Computed values

Q: What does RPBE ΔSCF on r²SCAN+rVV10 geometries give for a surface W atom (bonded to H and 10 W, and to B of the adsorbate; 0.1 Å above the adsorbate-free surface's top heavy atom; one of 2 alike) beside intact adsorbed B2H6 on bare W(110) surface (coverage 0.88 per nm²) (remark: its lab check passed, but had no case like this; partly dissociated, with a bond stretched by over 18%; at best metastable, as a reacted form is lower)?
A: The W 4f7/2 core-level binding energy (CLBE, Fermi-level reference, aligned to one measured peak) is 31.10 eV and the W 4f7/2 binding energy shift relative to the substrate peak is -0.29 eV.

Q: What does r²SCAN on r²SCAN+rVV10 geometries give for a C atom (in C4H10AlO; bonded to 3 H and Al) of the adsorbed product of the step N-H* + AlMe2(OiPr) → N-AlMe(OiPr)* + CH4 on AlN(10-10), with one NH2 on each top Al and one H on each top N (coverage 1.08 per nm²) (remark: the product may have lower forms)?
A: The initial-state Bader charge of C (no core hole) is -0.59 e, the C Bader charge (core-hole state, incl. hole charge) is -1.35 e and the Bader electrons gained by the adsorbate upon core-hole creation (overestimates the charge transfer) is 0.15.

Task: estimate the HISS result for Bi on Si's site in β-Si3N4 (P63/m) (net spin 1 μB at charge 0 and 0 μB at charge -1, in a metastable form at charge -1) (remark: one charge is never the lowest (negative U); such values missed their lab check).
Answer: full width at half maximum of the emission band at 0 K for electron capture at charge 0 0.48 eV and emission linewidth at 0 K for hole capture by the -1 charge state 0.50 eV

Task: estimate the r²SCAN on r²SCAN+rVV10 geometries result for a C atom (in CHO2; bonded to H and 2 O) of reacted HCOOH (split into CHO2 (on Zn) and H (on O)) on fluorinated wurtzite ZnO(10-10), with 11.9 F per nm² (coverage 0.75 per nm²) (remark: the surface is metastable, as it has a lower form; other products may be lower).
Answer: initial-state Bader charge of C (no core hole) 1.65 e

Q: What does a collision-limit estimate on PBE0-D3(BJ) give for the gas-phase reaction [PbH2]2 → 2 PbH2 (remark: not checked against measurements)?
A: The log10 of an upper bound on the high-pressure rate constant in s⁻¹ at 200 °C is 1.0, the log10 of an upper bound on the high-pressure rate constant in s⁻¹ at 300 °C is 3.8 and the log10 of an upper bound on the high-pressure rate constant in s⁻¹ at 400 °C is 5.7.

Q: What does RPBE//rev-vdW-DF2 give for the step in which adsorbed CH₃NC and adsorbed O react to give adsorbed CH₂NC and adsorbed OH on Co(0001)?
A: The activation energy Ea (reference: reactants adsorbed separately) is 1.45 eV.

Q: What does r²SCAN-D4//ωB97X-D3(BJ) give for the gas-phase dissociative electron attachment e⁻ + SnMeCl2 → SnCl2 + CH3⁻ (remark: not checked against measurements)?
A: The thermochemical reaction threshold ΔE(0 K) is 1.04 eV.

Task: estimate the hybrid DFT (HSE06) result for NiRhP (P-62m) (r2SCAN structure).
Answer: mean Fermi velocity vF 4.44 ×10⁵ m/s